Calculations on CoAuIn(11-20) [P3m1] (4.4 Å film) with PBEsol+DMFT yield a maximum PM-phase persistent d-shell moment of 1.397 μB, a largest instantaneous d-shell magnetic moment of 1.752 μB and a quasiparticle mass enhancement 1/Z of 4.292. Calculations on Ti2Ag(101) [I4/mmm] (5.6 Å film) with PBEsol+DMFT yield a maximum PM-phase persistent d-shell moment of 0.793 μB, a largest instantaneous d-shell magnetic moment of 1.851 μB and a quasiparticle mass enhancement 1/Z of 1.540. With PBEsol+DMFT, we obtain for Cs2RbFeF6 [Fm-3m] a maximum PM-phase persistent d-shell moment of 4.808 μB and a largest instantaneous d-shell magnetic moment of 4.826 μB. With PBEsol+DMFT, we obtain for As substituting for Sn in Rh6SnSb [Fm-3m] (1 in 4) a maximum PM-phase persistent d-shell moment of 0.092 μB and a largest instantaneous d-shell magnetic moment of 1.239 μB. Calculations on VMo2TaS8 [P-6m2] with PBEsol+DMFT yield a maximum PM-phase persistent d-shell moment of 0.565 μB and a largest instantaneous d-shell magnetic moment of 1.843 μB. With PBEsol+DMFT, we obtain for Sc2MnS4 [I4_1/amd] (remark: not the ground state) a maximum PM-phase persistent d-shell moment of 4.700 μB and a largest instantaneous d-shell magnetic moment of 4.732 μB. Calculations on CoMoP2 [P63/mmc] with PBEsol+DMFT yield a maximum PM-phase persistent d-shell moment of 0.077 μB and a largest instantaneous d-shell magnetic moment of 1.726 μB. Calculations on La8Rh3Co [R-3m] with PBEsol+DMFT yield a maximum PM-phase persistent d-shell moment of 0.039 μB and a largest instantaneous d-shell magnetic moment of 1.393 μB. With PBEsol+DMFT, we obtain for 413 MAX phase Ti4AlN3 a maximum PM-phase persistent d-shell moment of 0.070 μB and a largest instantaneous d-shell magnetic moment of 1.537 μB. Calculations on MgTiCu4 [P4/mmm] with PBEsol+DMFT yield a maximum PM-phase persistent d-shell moment of 0.405 μB and a largest instantaneous d-shell magnetic moment of 1.695 μB. Calculations on a neutral missing oxygen atom (Va_O) (site 1 of 4) in Mg2V2O7 [C2/c] (44-atom cell) with PBEsol+DMFT yield a maximum PM-phase persistent d-shell moment of 0.000 μB and a largest instantaneous d-shell magnetic moment of 1.496 μB. With PBEsol+DMFT, we obtain for a substitutional osmium impurity at the iron site (OsFe) in Nb5Fe [P4/mmm] (1 in 4) a maximum PM-phase persistent d-shell moment of 0.685 μB and a largest instantaneous d-shell magnetic moment of 1.931 μB. Calculations on a substitutional hafnium impurity at the vanadium site (Hf_V) in Nb2VPt [P4_2/mmc] (1 in 8) with PBEsol+DMFT yield a maximum PM-phase persistent d-shell moment of 0.702 μB and a largest instantaneous d-shell magnetic moment of 2.026 μB. With PBEsol+DMFT, we obtain for a substitutional vanadium impurity at the hafnium site in Hf2Zr3TiN6 [C2/m] (1 in 6) a maximum PM-phase persistent d-shell moment of 1.645 μB and a largest instantaneous d-shell magnetic moment of 2.286 μB. Calculations on Cu4CrSe4 [I-42m] with PBEsol+DMFT (remark: doubtful: the run may have ended in a false, metastable or unconverged electronic or spin state) yield a maximum PM-phase persistent d-shell moment of 3.040 μB and a largest instantaneous d-shell magnetic moment of 3.447 μB. Calculations on Y3RhAl3Sn2 [P-62m] with PBEsol+DMFT yield a maximum PM-phase persistent d-shell moment of 0.022 μB, a largest instantaneous d-shell magnetic moment of 1.177 μB and a quasiparticle mass enhancement 1/Z of 1.012. With PBEsol+DMFT, we obtain for Zr2FeRuCo8 [P-4m2] a maximum PM-phase persistent d-shell moment of 2.662 μB and a largest instantaneous d-shell magnetic moment of 2.841 μB. Calculations on FeSbTe [Pnma] with PBEsol+DMFT (remark: not the ground state) yield a maximum PM-phase persistent d-shell moment of 2.327 μB and a largest instantaneous d-shell magnetic moment of 2.550 μB. Calculations on LiFeSiO4 [Pc] with PBEsol+DMFT yield a maximum PM-phase persistent d-shell moment of 4.706 μB and a largest instantaneous d-shell magnetic moment of 4.732 μB. Calculations on a neutral missing iron atom (VFe) in CaFe2Si2 [I4/mmm] (25-atom cell) with PBEsol+DMFT yield a maximum PM-phase persistent d-shell moment of 1.166 μB and a largest instantaneous d-shell magnetic moment of 2.017 μB. Calculations on Co2Mn3O8 [C2/m] with PBEsol+DMFT yield a maximum PM-phase persistent d-shell moment of 2.938 μB and a largest instantaneous d-shell magnetic moment of 3.129 μB. Calculations on Sn substituting for V in α-Cu3V2O8 [P-1] (1 in 4) with PBEsol+DMFT yield a maximum PM-phase persistent d-shell moment of 0.832 μB and a largest instantaneous d-shell magnetic moment of 0.962 μB. With PBEsol+DMFT, we obtain for SrTcO3 [C2/m] a maximum PM-phase persistent d-shell moment of 0.000 μB and a largest instantaneous d-shell magnetic moment of 1.685 μB. With PBEsol+DMFT, we obtain for Al substituting for Pt in Fe6CoPt [I4/mmm] (1 in 4) a maximum PM-phase persistent d-shell moment of 2.219 μB and a largest instantaneous d-shell magnetic moment of 2.565 μB. Calculations on a neutral Pd vacancy (next to 12 Pd) in FePd7 [Fm-3m] (32-atom cell) with PBEsol+DMFT yield a maximum PM-phase persistent d-shell moment of 3.067 μB and a largest instantaneous d-shell magnetic moment of 3.156 μB. With PBEsol+DMFT, we obtain for a neutral O vacancy (next to 2 Ru and 1 W) in RuWO5 [Pmma] (28-atom cell) a maximum PM-phase persistent d-shell moment of 0.273 μB and a largest instantaneous d-shell magnetic moment of 1.595 μB. With PBEsol+DMFT, we obtain for Ta5Mo [P-3m1] a maximum PM-phase persistent d-shell moment of 0.040 μB, a largest instantaneous d-shell magnetic moment of 1.735 μB and a quasiparticle mass enhancement 1/Z of 1.012. With PBEsol+DMFT, we obtain for a neutral missing barium atom (VBa) in Ba2LaTi2O7 [I4/mmm] (24-atom cell) a maximum PM-phase persistent d-shell moment of 0.020 μB and a largest instantaneous d-shell magnetic moment of 1.186 μB. Calculations on MoVS3Se [P3m1] with PBEsol+DMFT yield a maximum PM-phase persistent d-shell moment of 0.500 μB and a largest instantaneous d-shell magnetic moment of 1.831 μB. Calculations on CoNiSi [Pnma] with PBEsol+DMFT yield a maximum PM-phase persistent d-shell moment of 0.270 μB, a largest instantaneous d-shell magnetic moment of 1.384 μB and a quasiparticle mass enhancement 1/Z of 1.475. Calculations on NiAgCu2 [R-3m] with PBEsol+DMFT yield a maximum PM-phase persistent d-shell moment of 0.241 μB, a largest instantaneous d-shell magnetic moment of 1.012 μB and a quasiparticle mass enhancement 1/Z of 1.774. Calculations on a substitutional gallium impurity at the zinc site (GaZn) in Fe3ZnC [Pm-3m] (1 in 8) with PBEsol+DMFT yield a maximum PM-phase persistent d-shell moment of 1.217 μB and a largest instantaneous d-shell magnetic moment of 2.052 μB.